First-principles data

- uncoated θ-TaN(0001) whose outermost layer is Ta, ordered monolayer of the carboxylic acid C19H38O2 (R-COOH → RCOO* + ½ H2, R = octadecyl): r2SCAN+rVV10 on rev-vdW-DF2 geometries (remark: not checked against measurements; the uncoated surface has a lower, rebuilt form; a small difference, which magnifies errors; at one density or more, a carboxylate has bent over, and binds through its carbon too; at one density or more, a packing with broken molecules is lower, so the layer may not last) reaction energy per additional molecule as coverage goes from 3.84 to 4.48 nm⁻² (negative if favourable) -4.1 eV
- 4H-SiC(0001), with one OH on each top Si atom, ordered monolayer of the aminosilane C15H36N2Si (O-H* + R-SiMe2(NMe2) → O-SiMe2R* + HNMe2, R = 11-aminoundecyl): r2SCAN+rVV10 on rev-vdW-DF2 geometries (remark: not checked against measurements; on the hexagonally stacked one of this polytype's two terraces; a small difference, which magnifies errors) reaction energy per additional molecule as coverage goes from 2.04 to 2.44 nm⁻² (negative if favourable) 0.1 eV, reaction energy per additional molecule as coverage goes from 2.44 to 3.05 nm⁻² (negative if favourable) -1.2 eV